First-principles data

When Cd₃Ca₂Se₄Te (No. 8) is calculated with r²SCAN, the lowest optical phonon at the zone centre (negative if imaginary) is 26.43 cm⁻¹. We ran PBEsol+D3(BJ) on Si3C (P-4m2) (remark: doubtful) and found that its Drude plasma energy (along c) is 1.877 eV and its resistivity times mean free path, ρλ (along c) is 71.14 10⁻¹⁶ Ω m². We ran r²SCAN on ZnRuZr₂ (No. 123) (in the unit cell of Ti₂RuZn) and found that its mean distance to the nearest neighbour is 2.679 Å and its mean distance from the Zr site to its 14 nearest neighbours is 2.858 Å. We ran r²SCAN on ZnMg₃Cd₂O₆ (No. 1) (remark: doubtful) and found that its hole mass (harmonic mean over directions) is 0.997 m_e. We ran AM05 on Pd₃Ti (No. 139) and found that its density of states within about 0.2 eV of the Fermi level is 0.555 states/eV per atom and its mean Fermi velocity is 3.404 10⁵ m/s. When GaIn₅As₆ (No. 157) (in the unit cell of In₅GaP₆) is calculated with r2SCANh, the theoretical smallest direct gap is 1.219 eV. We ran HSE06 on YVOSe2 (C2/m) (at 2.5 GPa) and found that its largest spin moment on one atom is 1.898 μB. When CaYIr4 (F-43m) is calculated with r²SCAN, the lattice constant a is 7.532 Å, the density is 13.96 g/cm³, the mean distance to the nearest neighbour is 2.815 Å and the mean distance from Ir to its 6 nearest neighbours is 2.663 Å.